DFT results

At the r2SCAN meta-GGA level, ScCo2As (#225) shows a ΔE_f of -0.40 eV per atom.